Simulation summary

According to r2SCAN+rVV10 shifted to the HSE06 gap, Ca2GeS4 [Pnma] has a refractive index at 589 nm (along a) of 2.17, a refractive index at 589 nm (along b) of 2.16 and a refractive index at 589 nm (along c) of 2.22.
At the r2SCAN+rVV10 shifted to the HSE06 gap level, KCu2OsBr8 [P-1] shows a refractive index at 589 nm (at 44° from a) of 1.45, a refractive index at 589 nm (at 46° from a) of 1.87 and a refractive index at 589 nm (at 24° from b) of 2.26.
According to r2SCAN shifted to the HSE06 gap, RbTlSbF5 [Cmcm] has a refractive index at 589 nm (along a) of 1.73, a refractive index at 589 nm (along b) of 1.69 and a refractive index at 589 nm (along c) of 1.72.
According to r2SCAN+rVV10 shifted to the HSE06 gap, Re4O9Cl8 [P-1] has a refractive index at 589 nm (at 31° from c) of 1.06, a refractive index at 589 nm (at 51° from a) of 2.10 and a refractive index at 589 nm (at 37° from b) of 2.21.
At the r2SCAN+U shifted to the HSE06 gap level, Mn(VO)2(PO4)2·4H2O [I4/m] shows a refractive index at 589 nm (across c) of 1.66 and a refractive index at 589 nm (along c) of 1.88.
According to r2SCAN+rVV10 shifted to the HSE06 gap, AgIn3P2Te2 [P-4m2] has a refractive index at 589 nm (across c) of 3.04 and a refractive index at 589 nm (along c) of 3.50.
According to r2SCAN+rVV10 shifted to the HSE06 gap, Na(H2SO4)3(HSO4) [P1] has a refractive index at 589 nm (at 48° from a) of 1.51, a refractive index at 589 nm (at 54° from b) of 1.53 and a refractive index at 589 nm (at 36° from b) of 1.58.
According to r2SCAN shifted to the HSE06 gap, CsAcO2 [P63/mmc] has a refractive index at 589 nm (across c) of 1.95 and a refractive index at 589 nm (along c) of 1.91.